First-principles data

the F-decorated V_O near the interface of SiO<sub>2</sub> on the polar faces of 4H-polytype SiC (3.1 Å into the amorphous SiO2 from interface 1, the Si face, (0001), of 4H-SiC against SiO2) was studied in hybrid DFT (HSE06) (remark: one site in one model; not checked against measurements), where its binding energy (positive if bound) relative to interstitial F 3.2 Å into the amorphous SiO2 (Fermi level at the VBM of 4H-SiC) equals 5.10 eV, its binding energy (positive if bound) relative to interstitial F 3.2 Å into the amorphous SiO2 (Fermi level at mid-gap of 4H-SiC) equals 3.39 eV and its binding energy (positive if bound) relative to interstitial F 3.2 Å into the amorphous SiO2 (Fermi level at the CBM of 4H-SiC) equals 0.92 eV.
Within DFT (r2SCAN), an O atom (bonded to 1 In and 3 Zn; 3.91 Å from the defect) at an O vacancy holding two H (charge +2; as one H on metal and a hydroxyl; the missing O was bonded to 3 In and 1 Zn; nearest metals Zn at 1.8 Å, In at 2.2 Å, In at 2.3 Å, In at 2.8 Å and In at 3.0 Å) in amorphous oxide of In and Zn in the atomic ratio 1:1 (remark: such values missed their lab check; a learned potential made the glass) is found to have a quadrupole coupling C_Q of ¹⁷O of -2.79 MHz and a field-gradient asymmetry η of 0.59.
polar o-Hf<sub>0.75</sub>Zr<sub>0.25</sub>O<sub>2</sub> with 6.25% of the cations replaced by Gd and 1.56% of the O sites left vacant as compensation (stress-free, one quasi-random Hf23Zr7Gd2O63 cell, uniform polarization reversal through the tetragonal structure) was studied in DFT-PBEsol (remark: the same calculation in r2SCAN+rVV10 missed its lab check; the tetragonal structure is distorted; real films switch at far lower fields), where its intrinsic coercive field from the path's steepest slope (forward) equals 13.5 MV/cm and its intrinsic coercive field from the path's steepest slope (backward) equals 9.5 MV/cm.
the elementary step AlHI<sub>2</sub>* → AlHI* + I* on the Al/Cu-terminated θ-CuAl<sub>2</sub>(101) surface was studied in optB88-vdW//rev-vdW-DF2 (remark: the same calculation in rev-vdW-DF2 missed its lab check), where its activation barrier from the adsorbed reactant equals 0.00 eV and its energy of the transition state relative to the gas-phase reactant equals -1.75 eV.
Within LAK on r²SCAN geometries, InAlP<sub>2</sub> (P-4m2) containing 1.4×10²¹ Zn atoms/cm³ in place of 12.5% of the Al atoms (ordered alloy, periodic array of neutral dopants, at the undoped r2SCAN lattice, no spin-orbit coupling) (remark: not checked against measurements) is found to have a shift of the valence band edge on doping (aligned at the host's cores) of 0.139 eV, a spectral weight kept by the valence band edge of 95 %, a share of the valence band edge on Zn of 2.8 %, a shift of the conduction band edge on doping (aligned at the host's cores) of 0.124 eV, a spectral weight kept by the conduction band edge of 98 % and a share of the conduction band edge on Zn of 1.7 %.
Within harmonic transition-state theory on optB88-vdW//rev-vdW-DF2, the surface reaction cyclo[C(CH<sub>3</sub>)(SiCl)CHCHCHCH](ads) → MeCp(ads) + SiCl(ads) on PtSi(011) with Si termination (b < a < c setting) (remark: the same calculation in rev-vdW-DF2 missed its lab check on barriers; the surface itself rearranges) is found to have a log10 of the forward rate constant in s⁻¹ (200 °C) of 8.0, a log10 of the forward rate constant in s⁻¹ (300 °C) of 9.0 and a log10 of the forward rate constant in s⁻¹ (400 °C) of 9.7.
Ru<sub>Ga</sub> in wurtzite GaN (charge +2, spin 1/2, about Cs symmetry, nucleus: Ga with 4 N at 1.92 to 2.02 Å, 3.24 Å from the atom with the most spin, mean of 2 alike) was studied in DD-PBE0 on HSE06 geometries (remark: the isotropic part lacks core polarization), where its isotropic ⁶⁹Ga hyperfine coupling a equals 4.96 MHz and its axial ⁶⁹Ga hyperfine coupling b (A∥ = a + 2b) equals 1.84 MHz.
The Cl<sub>C</sub>-As<sub>Si</sub> associate in 4H-SiC (space group P6<sub>3</sub>mc) (4H polytype, charge -1, C1 but nearly Cs symmetry) was studied in RPBE at r²SCAN's lattice, where its bond length Cl-Si (the shortest at the defect) equals 2.156 Å.
The reaction C(CH3)3* → H* + CH2C(CH3)2(g) (β-hydride elimination; the group's β H atom goes to the Ga atom that bore the alkyl) at a threefold atom at the trench's edge and the dimer atom that it bears (Ga-C(CH3)3 and bare As) on otherwise clean GaAs(001)-β2(2×4) (2.55 nm² cell) was studied in transition-state theory on rev-vdW-DF2//r²SCAN+rVV10 (remark: not checked against measurements), where its log10 of the rate constant of crossing the barrier in s⁻¹ (400 °C) equals 6.4, its log10 of the rate constant of crossing the barrier in s⁻¹ (550 °C) equals 7.9 and its log10 of the rate constant of crossing the barrier in s⁻¹ (700 °C) equals 8.9.
Ge on Si's site next to interstitial Si in diamond cubic Si (space group Fd-3m) (net spin 1 μB at charge +1 and 0 μB at charge 0, in a metastable form at charge 0) was studied in HISS (remark: one charge is never the lowest (negative U); it has rearranged away from the named sites; such values missed their lab check), where its vertical emission energy if radiative (electron capture at charge +1) equals 0.24 eV, its vertical photoionization energy (electron release from charge 0) equals 0.88 eV, its vertical emission energy if radiative (hole capture at charge 0) equals 0.54 eV and its vertical photoionization energy (hole release from charge +1) equals 1.18 eV.
the gas-phase insertion Nb(CH3)3Cl2 + SiF2 → Nb(SiClF2)(CH3)3Cl was studied in ωB97M-V//ωB97X-D3(BJ) (remark: this method missed its lab check on transition metals' reaction enthalpies), where its reaction enthalpy at 298 K equals -88.7 kJ/mol, its Gibbs energy of reaction at 100 °C and 1 bar equals -23.3 kJ/mol, its Gibbs energy of reaction at 200 °C and 1 bar equals -6.3 kJ/mol, its Gibbs energy of reaction at 300 °C and 1 bar equals 10.4 kJ/mol and its Gibbs energy of reaction at 400 °C and 1 bar equals 26.8 kJ/mol.
An O atom (bonded to 3 Ga; 3.17 Å from the defect) at an O vacancy (charge 0; the missing O was bonded to 3 In and 1 Ga; nearest metals Ga at 1.5 Å, In at 2.0 Å, In at 2.4 Å, In at 2.5 Å and Ga at 3.5 Å) in amorphous In-Ga oxide (In:Ga = 1:1) was studied in DFT (r2SCAN) (remark: not checked against measurements; a learned potential made the glass; with the core hole its sign may differ), where its initial-state O 1s binding-energy shift (relative to its element's mean in the defect-free film) equals 0.07 eV and its initial-state O 1s binding-energy shift (relative to the same atom without the defect) equals -0.05 eV.
Ru(C2H5C5H4)2 on clean palladium (111) (coverage 0.95 per nm², intact) was studied in vdW-DF2 (remark: the same calculation in r2SCAN+rVV10 missed its lab check; partly dissociated, with a bond stretched by over 18%), where its adsorption energy (negative if bound) equals -0.46 eV.
the surface dissociation step SiH<sub>2</sub>OCH(CH<sub>3</sub>)<sub>2</sub>* + * → SiHOCH(CH<sub>3</sub>)<sub>2</sub>* + H* on Si/Ti-terminated Ti<sub>5</sub>Si<sub>3</sub>(0001) was studied in rev-vdW-DF2 (remark: this method missed its lab check; the program warned about an electronic state; the barrier may be too low, as DFT didn't follow the whole path), where its activation barrier from the adsorbed reactant equals 0.65 eV.
Within DD-r²SCAN, P<sub>O</sub> in beta-Ga<sub>2</sub>O<sub>3</sub> (space group C2/m) (on the O site with 4 Ga neighbours at a mean 2.01 Å, and after taking an electron on the O site with 3 Ga neighbours at a mean 1.87 Å, net spin 0 μB at charge +7 and 1 μB at charge +6) (remark: it has rearranged away from the named sites; the same atoms are lower as another defect; one charge is never the lowest (negative U); an unsure charge correction) is found to have a transition level above valence band (+7/+6) of 2.34 eV and a transition level below conduction band (+7/+6) of 3.21 eV.
Within r²SCAN+rVV10, the reaction H2S → SH* + H* (dissociative adsorption) on adsorbate-free RuO<sub>2</sub>(110) (1.18 nm² cell) (remark: this method missed its lab check on barriers; no saddle was found; r2SCAN+rVV10's magnetism here may be an artefact) is found to have an activation barrier (from the start of the path) of 0.00 eV.
MeCpPtMe3/Al(111) (clean surface) (coverage 0.91 per nm², reacted: split into PtC3H9 (on Al) and C6H7 (on Al), 5 Pt-C bonds opened) was studied in r²SCAN+rVV10 (remark: this method missed its lab check; other products may be lower), where its reactive adsorption energy from the gas (negative if exothermic) equals -1.92 eV.
A surface O atom (bonded to H and 3 Zn; 1.7 Å below the adsorbate-free surface's top heavy atom) beside reacted HF (split into F (on Zn) and H (on O)) on fluorinated wurtzite ZnO(10-10), with 11.9 F per nm² (coverage 0.75 per nm²) was studied in r²SCAN+rVV10 (remark: the surface is metastable, as it has a lower form; other products may be lower), where its bond length O-H equals 0.97 Å, its shortest bond length O-Zn equals 2.00 Å and its longest bond length O-Zn equals 2.16 Å.
Within DFT (r2SCAN), Si-doped cubic BN (F-43m) with 1.56% of the B sites substituted (1.3×10²¹ cm⁻³) (periodic array of neutral dopants, at the undoped r2SCAN lattice, no spin-orbit coupling) (remark: not checked against measurements) is found to have a Fermi level above the conduction band edge (undoped host with as many electrons in jellium) of 0.481 eV.
Within DFT (r2SCAN), a Zn atom (bonded to 4 O; 3.20 Å from the defect) at interstitial H (charge +1; as a hydroxyl; nearest metals Ga at 2.5 Å, In at 2.6 Å, In at 2.6 Å, In at 2.8 Å and Zn at 3.2 Å) in amorphous In-Ga-Zn-O (In:Ga:Zn = 2:3:1) (remark: such values missed their lab check; a learned potential made the glass; includes a lasting rearrangement of the glass; the sign means little, as η is near 1) is found to have a quadrupole coupling C_Q of ⁶⁷Zn of 25.4 MHz and a field-gradient asymmetry η of 0.93.
the gas-phase ligand exchange MoH(O)2Br + AlH3 → MoH2(O)2 + AlH2Br was studied in r²SCAN-D4//ωB97X-D3(BJ) (remark: not checked against measurements), where its transition-state enthalpy at 298 K (relative to the separated reactants, singlet path, step 2 of 2) equals -121.8 kJ/mol.
the gas-phase dissociative electron attachment e⁻ + Si(OH)(OMe)3 → Si(OH)(OMe)2⁻ + OCH3 was studied in CCSD(T)//ωB97X-D3(BJ) (remark: not checked against measurements), where its thermochemical threshold energy at 0 K equals 3.99 eV.
Within DFT (r2SCAN), Ni on Mg's site in MgO (space group Fm-3m) (net spin 1 μB at charge +1 and 2 μB at charge 0) (remark: such energies were too low in their lab check) is found to have a vertical emission energy if radiative (electron capture at charge +1) of 3.61 eV and a vertical photoionization energy (hole release from charge +1) of 2.09 eV.
Within ωB97M-V/SMD//B3LYP-D4 with no outer waters, [Sb(H<sub>2</sub>PO<sub>4</sub>)(OH)<sub>5</sub>]- (solvent: water) (octahedral, singlet, ligand bound by 1 phosphoryl O, protonated at phosphoryl O ×2; ligand, in any protonation state: phosphate) is found to have an intrinsic atomic orbital charge on Sb of 2.40 e, an intrinsic atomic orbital charge on the H2PO4 ligand of -0.86 e, a mean intrinsic atomic orbital charge per hydroxide ligand of -0.51 e and an intrinsic atomic orbital charge on the most positive H of 0.406 e.